Computed values

1. NiNb2N4 (Pmc21): DFT (r2SCAN) volume 11 Å^3/atom
2. La2 Ni2 Te5 (C2, no. 5): r2SCAN+rVV10 heat of formation -1.1 eV per atom